Calculated properties

* BN (boron nitride) (F-43m), cleavage fracture on (111) planes, cut between atomic planes 1.56 Å apart, with B outermost on one side and N on the other: r²SCAN (remark: not checked against measurements; the slab has begun to turn into another phase; may depend on the slab's thickness) unrelaxed cleavage energy (total for both faces) 13.17 J/m^2, rigid decohesion energy per bond crossing the cleavage plane 4.64 eV
* the gas-phase oxidative addition MoI4 + N2H4 → Mo(NH2)2I4: PBE0-D3(BJ)//ωB97X-D3(BJ) (remark: the same calculation in ωB97M-V missed its lab check on transition metals' reaction enthalpies) enthalpy of reaction at 298 K -45.6 kJ mol⁻¹
* amorphous oxide with a metal composition of In:Ga:Zn = 1:1:2, Ga atom (bonded to 4 O; 3.85 Å from the defect) at an O vacancy (charge 0; the missing O was bonded to 1 In, 1 Ga and 2 Zn; nearest metals Zn at 1.8 Å, In at 1.9 Å, Zn at 1.9 Å, Ga at 2.5 Å and Zn at 3.4 Å): LAK on r2SCAN geometries (remark: such values missed their lab check; a learned potential made the glass) ⁷¹Ga NMR quadrupolar coupling parameter C_Q 12.3 MHz
* single Si vacancy in the near-interface region of Al2O3 on (001)-oriented Si, 0.4 Å into the Si from interface 2, the lower (001) face of Si against Al2O3, at a site bonded to 2 O + 2 Si: HSE (remark: one site in one model) total spin moment in charge state -1 1 Bohr magnetons, minimum oxygen–oxygen separation across the vacancy in the -1 charge state 3.07 Å, maximum Hirshfeld spin moment on a single atom (Si), charge state -1 0.56 Bohr magnetons
* ordered Ga0.5Al0.5Sb (P-4m2), Mo in an interstitial position, an ordered alloy: HSE (remark: a lower state may be missing; a charge may not be stable; this method missed its lab check) highest stable charge state 2 e
* Mo(C6H6)2 adsorbed on Si-terminated tetragonal MoSi2(112) precovered with 1.2 C6H6 per nm², 1.65 nm² cell: r2SCAN+rVV10//rev-vdW-DF2 (remark: the same calculation in rev-vdW-DF2 missed its lab check on clean surfaces; an adsorbed state may be short-lived) adsorption energy ΔE_ads (exothermic negative) -1.11 eV, change in adsorbate binding energy from the clean surface (positive = weakened, negative = strengthened) 0.01 eV
* amorphous InGaZnO4 cooled from the melt at 3 K/ps, O atom (bonded to 1 In, 1 Ga and 1 Zn; 2.60 Å from the defect) at an O vacancy holding two H (charge 0; as two H on metals; the missing O was bonded to 2 In and 2 Zn; nearest metals In at 2.0 Å, Zn at 2.0 Å, Zn at 2.2 Å, In at 2.7 Å and Ga at 3.3 Å): r²SCAN (remark: such values missed their lab check; a learned potential made the glass) C_Q(¹⁷O) 4.64 MHz, EFG asymmetry parameter η 0.80
* Si0.25Ge0.75(001)-2×1 (clean), band of the Si-Si stretch of SiH bonded to two Cl and Si (mixed with the symmetric Si-Cl stretch of Cl bonded to Si; motion of the slab's own bonds; one mode per cell) at the reacting site after the step SiH2Cl2(g) → SiHCl2* + H* (at the two atoms of one dimer (bare Si and bare Si)), 2.5 nm² cell: GGA-PBEsol (remark: the product may have lower forms) ω_harm 435 cm^-1
* O interstitial near the amorphous ZrO2/amorphous Al2O3 interface, 4.4 Å into the amorphous ZrO2 from interface 2, bonded to 2 O + 1 Zr at charge +2, bonded to 3 Zr at charge -2: HSE (remark: one site in one model; shallow levels aren't counted; includes a wider rearrangement of the stack; the defect moves or rebonds away from this site; its depth differs with its charge) stable charge state at the a-ZrO2 VBM 2 e, stable charge state with the Fermi level at the conduction band minimum of a-ZrO2 -2 e
* alpha-aluminium oxide (R-3c), defect pair of a N atom occupying an O lattice site and a Zr atom occupying an Al lattice site, charge +1, spin 1/2, about C1 symmetry, nucleus: Zr with 5 O at 1.97 to 2.17 Å and 1 N at 2.18 Å, part of the defect, 2.18 Å from the atom with the most spin: r2SCAN on HSE06 geometries CQ(⁹¹Zr) -39.3 MHz, spin density integrated over the atom's Voronoi cell 0.014 electrons
* initially clean Al(111) with 1.2 Br atoms added per nm², recoil ejection of Br from the surface, kick along the outward normal to the Br atom, which has 1 Br-Al bond to the surface and is outermost, 0.83 nm² cell at 0 K: RPBE on r2SCAN geometries (remark: the same calculation in r2SCAN missed its lab check on differences between elements' cohesive energies) energy cost of removing a neutral bromine atom with all atomic positions fixed 2.73 eV
* bixbyite Y2O3(111) − 6.2 O/nm² + 6.2 S/nm² (exchange on the bare surface), reaction O(surface) + H2S(g) → S(surface) + H2O(g), 1.94 nm² cell: r2SCAN+rVV10 (remark: not checked against measurements; a rebuilt layer, which a real surface needn't reach) average reaction energy from zero to this coverage 0.08 eV, mean ΔE_rxn from 4.6 nm⁻² up to this coverage 0.23 eV
* B1 magnesia, defect pair of a Ca atom occupying a Mg lattice site and a Mg monovacancy, in the lowest form on its migration path: HSE (remark: not checked against measurements) relaxation volume (charge state -2, electron reservoir at the VBM) 14.2 Å³, relaxation volume of the defect with charge -2, electron chemical potential at the CBM -6.5 Å³
* Ge (germanium) (Fd-3m), decohesion at a (100) layer of silicon atoms substituting for germanium, 1.55 Si per nm² or 1 per 4 primitive cells of the plane, neutral cell, cut between atomic planes 1.42 Å apart: r²SCAN decohesion stress at 2.2 Å opening without atomic relaxation 4.76 GPa
* amorphous oxide with a metal composition of In:Ga:Zn = 3:1:1, In atom (bonded to 6 O; 3.81 Å from the defect) at interstitial H (charge -1; as H on metal; nearest metals Zn at 1.7 Å, In at 1.8 Å, Zn at 2.8 Å, Ga at 3.1 Å and In at 3.2 Å): r²SCAN (remark: not checked against measurements; a learned potential made the glass; usually not the lowest form at this charge; without the cell's charged background, about 0.2 eV higher per unit of positive charge; with the core hole its sign may differ) initial-state In 1s core-level binding energy shift relative to the In average in the defect-free film 0.00 eV, change in the atom's initial-state In 1s binding energy on introducing the defect 0.08 eV
* a 3-atom Sb cluster on W(110), with half a layer of O in threefold hollows (2×1), lowest flat-lying form: r2SCAN+rVV10 shortest Sb-Sb distance in the cluster 2.89 Å, shortest interatomic distance to W in the surface 2.72 Å, Q_Bader of the cluster -0.12 e, net Hirshfeld spin moment of the cluster 0.0 Bohr magnetons, E_adh, frozen free-cluster reference (positive = bound) 7.56 eV